Simulation summary

| Formula | Symmetry | System | Functional | Remark | Result |
|---|---|---|---|---|---|
| monoclinic BiRe₂O₆ | #15 | structure optimized with r2SCAN, axes chosen so that a > c > b | PBEsol + Boltzmann transport with a constant relaxation time | the same calculation in r2SCAN missed its lab check on Hall coefficients for a constant mean free path; so anisotropic that a polycrystal's value can lie far from the mean | orientation-averaged normal Hall coefficient at 295 K (low field, negative for n-type conduction) -4.85 ×10⁻¹⁰ m³/C |
| Zr substituting for Al at the Σ9 (221)[1-10] symmetric tilt grain boundary in CsCl-type NiAl | - | one solute atom per 0.74 nm² | RPBE | not checked against measurements | impurity segregation energy at the most favourable site with respect to a substitutional lattice site in bulk NiAl (negative = exothermic) -0.97 eV |
| monoclinic HZO | #7 | O vacancy next to a C-for-O substitution, polar orthorhombic phase, Hf and Zr in alternate (001) planes, charge 0, on the O site with 2 Zr at 2.03 to 2.16 Å and 1 Hf at 2.13 Å and the O site with 2 Zr at 2.04 to 2.16 Å and 1 Hf at 2.13 Å, atom: Zr with 1 C at 2.11 Å and 5 O at 2.12 to 2.22 Å, 2.1 Å from the defect | HSE06 ΔSCF on r2SCAN geometries | such values missed their lab check, which had only other elements | Zr 3d core-level shift (CLS) referenced to the ideal bulk crystal -1.03 eV |
| monoclinic HfO2 | P21/c | Fe migration by the interstitial mechanism, path: the lowest for long-range travel within one plane, charge 0 | HSE | the supercell may bias an open shell's anisotropy; not checked against measurements | strain derivative of the migration barrier for biaxial strain in the (001) plane (tensile positive) -151 meV/%; strain coefficient of the migration energy under uniaxial tension along [100] -24 meV/% |
| amorphous mixed oxide of indium, gallium and zinc in the atomic proportions 1:1:2 | - | O atom (bonded to 2 Ga and 1 Zn; 3.48 Å from the defect) at an O vacancy holding two H (charge 0; as two H on metals; the missing O was bonded to 3 In and 1 Zn; nearest metals In at 2.1 Å, Zn at 2.3 Å, In at 2.5 Å, In at 2.6 Å and Zn at 3.4 Å) | LAK on r2SCAN geometries | such values missed their lab check; a learned potential made the glass; includes a lasting rearrangement of the glass | C_Q (e²qQ/h) of ¹⁷O 4.84 MHz |
| the reaction CH2C(O)CHCHCHCH* + O* → CHCHCHCHC(CH)O* + OH* on Ir(211) | - | - | rev-vdW-DF2 | this method missed its lab check; a much lower path may exist | E_act vs. separately adsorbed reactants 1.83 eV |
| AlHMe2 adsorbed on hydroxylated monoclinic ZrO2(-111), with 4.5 bridging OH per nm² | - | adsorbed as the whole molecule, 0.75 per square nanometre | rev-vdW-DF2//r2SCAN+rVV10 | not checked against measurements; counts from the monomer, though the vapour can be largely dimers; a bond of the surface opens | ΔE_ads (negative means binding) -2.28 eV |
| HfO₂ (polar orthorhombic, No. 29) doped with Gd and Ta on 12.5% and 12.5% of the cation sites respectively | - | fully relaxed, one Hf₂₄Gd₄Ta₄O₆₄ SQS, uniform switching through the tetragonal P4_2/nmc structure | HSE06 on r2SCAN+rVV10 geometries | not checked against measurements | activation barrier for ferroelectric switching 46.1 meV per formula unit |
| amorphous InZnO_x (In/Zn = 1/2) | - | O atom (bonded to 2 In and 2 Zn at 2.01 to 2.26 Å), quenched, defect-free, sample ID 2 | r²SCAN | such values missed their lab check; a learned potential made the glass | C_Q (e²qQ/h) of ¹⁷O 2.19 MHz; asymmetry parameter η of the electric field gradient tensor 0.30 |
| beta-silicon nitride | - | Ga-for-Si substitution, charge 0, spin 1/2, about Cs symmetry, nucleus: Si with 4 N at 1.73 to 1.74 Å, 3.35 Å from the atom with the most spin, mean of 4 alike | r2SCAN on HSE06 geometries | - | integrated spin magnetization in the atom's Voronoi volume 0.000 electrons |
| hexagonal cadmium selenide | #186 | H on an interstitial site at the deformation-type I2 stacking fault on (0001), q = +1 | HSE06 on r2SCAN geometries | not checked against measurements | minimum segregation energy over sites in the planar fault, for the side of the polar fault on which the defect has the lower energy, negative if bound to the fault 0.001 eV; dopant segregation energy at the most favorable site near the fault, taken from the side of the polar fault with the lower dopant energy, negative values meaning segregation is favored -0.013 eV |
| amorphous InZnO_x (In/Zn = 1/1) | - | O atom (bonded to 2 In and 1 Zn; 3.28 Å from the defect) at interstitial H (charge -1; as a hydroxyl; nearest metals Zn at 2.4 Å, Zn at 2.6 Å, Zn at 2.7 Å, Zn at 2.7 Å and Zn at 2.9 Å) | LAK on r2SCAN geometries | such values missed their lab check; a learned potential made the glass; it may ionize in a larger cell; metals trap two of the electrons, and in HSE06 such forms are almost never as stable as charge +1; includes a lasting rearrangement of the glass | C_Q (e²qQ/h) of ¹⁷O 3.73 MHz |